Within r²SCAN with spin–orbit coupling, Na2SnGe2O6(OH)2 (P-1) is found to have a valence-band spin-splitting energy of 0.00 meV, a valence-band spin-splitting strength αv of 0.00 eV Å, a SOC-induced conduction-band spin splitting of 0.00 meV and a spin-splitting strength α in the conduction band of 0.00 eV Å.
Li3Tl3MgBr8 (R-3m) was studied in r²SCAN with spin–orbit coupling, where its valence-band spin-splitting energy equals 0.00 meV, its valence-band spin-splitting strength αv equals 0.00 eV Å, its SOC-induced conduction-band spin splitting equals 0.00 meV and its spin-splitting strength α in the conduction band equals 0.00 eV Å.
RbTl4Cl5 (Immm) was studied in r²SCAN with spin–orbit coupling, where its valence-band spin-splitting energy equals 0.00 meV, its valence-band spin-splitting strength αv equals 0.00 eV Å, its SOC-induced conduction-band spin splitting equals 0.00 meV and its spin-splitting strength α in the conduction band equals 0.00 eV Å.
Within r²SCAN with spin–orbit coupling, Na3Tl3HgCl8 (R-3m) is found to have a valence-band spin-splitting energy of 0.00 meV, a valence-band spin-splitting strength αv of 0.00 eV Å, a SOC-induced conduction-band spin splitting of 0.00 meV and a spin-splitting strength α in the conduction band of 0.00 eV Å.
Within r²SCAN with spin–orbit coupling, CuIn4AlSe8 (P-42m) is found to have a valence-band spin-splitting energy of 0.00 meV, a SOC-induced conduction-band spin splitting of 0.00 meV and a spin-splitting strength α in the conduction band of 0.10 eV Å.
C14H10FN3O (P-1) was studied in r²SCAN with spin–orbit coupling, where its valence-band spin-splitting energy equals 0.00 meV, its valence-band spin-splitting strength αv equals 0.00 eV Å, its SOC-induced conduction-band spin splitting equals 0.00 meV and its spin-splitting strength α in the conduction band equals 0.00 eV Å.
ZnPtTeO6 (P-31c) was studied in r²SCAN with spin–orbit coupling, where its valence-band spin-splitting energy equals 0.00 meV, its valence-band spin-splitting strength αv equals 0.00 eV Å, its SOC-induced conduction-band spin splitting equals 0.00 meV and its spin-splitting strength α in the conduction band equals 0.00 eV Å.
Within r²SCAN with spin–orbit coupling, Cs2UO2Se2 (C2/m) is found to have a valence-band spin-splitting energy of 0.00 meV, a valence-band spin-splitting strength αv of 0.00 eV Å, a SOC-induced conduction-band spin splitting of 0.00 meV and a spin-splitting strength α in the conduction band of 0.00 eV Å.
Tutton salt Cs2Zn(SO4)2·6H2O was studied in r²SCAN with spin–orbit coupling, where its valence-band spin-splitting energy equals 0.00 meV, its valence-band spin-splitting strength αv equals 0.00 eV Å, its SOC-induced conduction-band spin splitting equals 0.00 meV and its spin-splitting strength α in the conduction band equals 0.00 eV Å.
monoclinic ThCs2Br4Cl2 (No. 12) was studied in r²SCAN with spin–orbit coupling, where its valence-band spin-splitting energy equals 0.00 meV, its valence-band spin-splitting strength αv equals 0.00 eV Å, its SOC-induced conduction-band spin splitting equals 0.00 meV and its spin-splitting strength α in the conduction band equals 0.00 eV Å.
AgP10 (P-1) was studied in r²SCAN with spin–orbit coupling, where its valence-band spin-splitting energy equals 0.00 meV, its valence-band spin-splitting strength αv equals 0.00 eV Å, its SOC-induced conduction-band spin splitting equals 0.00 meV and its spin-splitting strength α in the conduction band equals 0.00 eV Å.
Within r²SCAN with spin–orbit coupling, monoclinic K2PdC4N4 (No. 14) is found to have a valence-band spin-splitting energy of 0.00 meV, a valence-band spin-splitting strength αv of 0.00 eV Å, a SOC-induced conduction-band spin splitting of 0.00 meV and a spin-splitting strength α in the conduction band of 0.00 eV Å.
hexagonal scandium gallium sulfide ScGaS2 (No. 194) was studied in r²SCAN with spin–orbit coupling, where its valence-band spin-splitting energy equals 0.00 meV, its valence-band spin-splitting strength αv equals 0.00 eV Å, its SOC-induced conduction-band spin splitting equals 0.00 meV and its spin-splitting strength α in the conduction band equals 0.00 eV Å.
orthorhombic lead oxide PbO (No. 63) was studied in r²SCAN with spin–orbit coupling, where its valence-band spin-splitting energy equals 0.00 meV, its valence-band spin-splitting strength αv equals 0.00 eV Å, its SOC-induced conduction-band spin splitting equals 0.00 meV and its spin-splitting strength α in the conduction band equals 0.00 eV Å.
Within r²SCAN with spin–orbit coupling, orthorhombic C5H8LiNO4 (No. 19) is found to have a valence-band spin-splitting energy of 0.00 meV and a SOC-induced conduction-band spin splitting of 0.00 meV.
Within r²SCAN with spin–orbit coupling, tetragonal KTlS2H2 (No. 87) is found to have a valence-band spin-splitting energy of 0.00 meV, a valence-band spin-splitting strength αv of 0.00 eV Å, a SOC-induced conduction-band spin splitting of 0.00 meV and a spin-splitting strength α in the conduction band of 0.00 eV Å.
Within r²SCAN with spin–orbit coupling, CsLiPtBr6 (P312) is found to have a valence-band spin-splitting energy of 150 meV and a SOC-induced conduction-band spin splitting of 19 meV.
Na2BeBr4 (Pnma) was studied in r²SCAN with spin–orbit coupling, where its valence-band spin-splitting energy equals 0.00 meV, its valence-band spin-splitting strength αv equals 0.00 eV Å, its SOC-induced conduction-band spin splitting equals 0.00 meV and its spin-splitting strength α in the conduction band equals 0.00 eV Å.
Within r²SCAN with spin–orbit coupling, monoclinic KOH (No. 14) is found to have a valence-band spin-splitting energy of 0.00 meV, a valence-band spin-splitting strength αv of 0.00 eV Å, a SOC-induced conduction-band spin splitting of 0.00 meV and a spin-splitting strength α in the conduction band of 0.00 eV Å.
cubic AgRa2IO6 (No. 225) was studied in r²SCAN with spin–orbit coupling, where its valence-band spin-splitting energy equals 0.00 meV, its valence-band spin-splitting strength αv equals 0.00 eV Å, its SOC-induced conduction-band spin splitting equals 0.00 meV and its spin-splitting strength α in the conduction band equals 0.00 eV Å.
trigonal PtMgTeO6 (No. 163) was studied in r²SCAN with spin–orbit coupling, where its valence-band spin-splitting energy equals 0.00 meV, its valence-band spin-splitting strength αv equals 0.00 eV Å, its SOC-induced conduction-band spin splitting equals 0.00 meV and its spin-splitting strength α in the conduction band equals 0.00 eV Å.
monoclinic C6H4AgNO2 (No. 14) was studied in r²SCAN with spin–orbit coupling, where its valence-band spin-splitting energy equals 0.00 meV, its valence-band spin-splitting strength αv equals 0.00 eV Å, its SOC-induced conduction-band spin splitting equals 0.00 meV and its spin-splitting strength α in the conduction band equals 0.00 eV Å.
monoclinic magnesium titanium oxide MgTi2O5 (No. 15) was studied in r²SCAN with spin–orbit coupling, where its valence-band spin-splitting energy equals 0.00 meV, its valence-band spin-splitting strength αv equals 0.00 eV Å, its SOC-induced conduction-band spin splitting equals 0.00 meV and its spin-splitting strength α in the conduction band equals 0.00 eV Å.
monoclinic CsSbS6 (No. 14) was studied in r²SCAN with spin–orbit coupling, where its valence-band spin-splitting energy equals 0.00 meV, its valence-band spin-splitting strength αv equals 0.00 eV Å, its SOC-induced conduction-band spin splitting equals 0.00 meV and its spin-splitting strength α in the conduction band equals 0.00 eV Å.